Computed values

| Compound | Space group | Case | Theory | Remark | Result |
|---|---|---|---|---|---|
| TiNiAl2 | P4/mmm | - | HSE06 | - | density of states within about 0.4 eV of the Fermi energy 0.360 states/eV per atom |
| CuTa2O6 | P-1 | - | HSE06 | not the ground state | length of lattice vector a 3.858 Å; b-axis length 5.171 Å; unit-cell parameter c 6.472 Å; theoretical density 7.655 g cm⁻³; average nearest-neighbor distance 1.871 Å; separation of the closest pair of atoms 1.798 Å |
| monoclinic RbGeH3 | P2_1/m | - | GAM | - | V/N 20.3 Å^3/atom |
| monoclinic PdAuSn6Sb2(100) surface | C2 | 17.4 Å film | r2SCAN | doubtful: the cells may differ in a second way, such as a distortion that only some of them made, so their differences needn't come from the stated change | surface energy σ 0.33 J/m^2 |
| tetragonal Mn4FePtNi4 | P4mm | - | PET-OMat-S (machine-learned potential) | doubtful: it relaxed to a cell whose proportions differ from the given one's by over 8% | V/N 12.7 Å^3/atom |
| hexagonal SrCuGe(11-20) surface | P6_3/mmc | 4.1 Å film | PET-OMat-S (machine-learned potential) | - | surface energy σ 0.83 J/m^2 |
| orthorhombic K3NbSe2Te2(110) surface | Fmm2 | 8.1 Å film | PBEsol | - | ionization potential 5.21 eV |
| tetragonal AlHfNbO6 | P4_2nm | V_Nb× defect, 36-atom cell | PBEsol+SOC | - | net spin magnetic moment per cell 4.999 μ_B; max. atomic spin moment m_s 0.926 μ_B; magnitude of the largest atomic orbital magnetic moment 0.008 μ_B |
| trigonal AgCu3Al6 | P3m1 | Hg_Al defect (site 2 of 6), 1 in 18 | PBEsol | - | density of states within about 0.4 eV of the Fermi energy 0.296 states/eV per atom |
| trigonal In5AlN2As4 | P3m1 | Si_As defect (site 1 of 4), 1 in 12 | r2SCAN | - | density of states within about 0.4 eV of the Fermi energy 0.118 states/eV per atom |
| BaRa3Te4 | Pm-3m | - | HSE06 | - | V/N 46.5 Å^3/atom |
| monoclinic GaAlSSe2 | Cc | V_Se× defect (next to 2 Al and 1 Ga), 30-atom cell | PBE0-1/3 | - | theoretical largest gap near E_F 4.048 eV; theoretical ε(lowest unoccupied) − ε(highest occupied) 4.048 eV |